Q: What does GGA-PBEsol give for AgAu₃Pb (C2/c)?
A: The bulk modulus B0 is 110 GPa.

Q: What does GGA-PBEsol give for V₂PdAsS₄ (P312)?
A: The average volume per atom is 16 Å3/atom.